| Crystal | Space group | System | Method | Remark | Result |
|---|---|---|---|---|---|
| HfV3In2C2 | P3m1 | - | DFT-PBEsol | without LO-TO splitting | highest optical phonon frequency at Γ 680 1/cm |
| HfZr4Zn | P4/mmm | - | BEEF-vdW | doubtful: it includes the strain energy of another functional's geometry | formation energy -0.06 eV atom⁻¹ |
| TiPt | P4/mmm | neutral platinum vacancy, Ti-rich case, periodic cell with 32 atoms | DFT-HSE06 | doubtful: it includes the strain energy of another functional's geometry | energy of formation 1.62 eV |
| Sb3AsSe6 | P21/m | - | HSE06+D3(BJ) | - | calculated width of the largest electronic gap close to EF 0.403 eV; calculated electronic gap between occupied and empty levels 0.403 eV |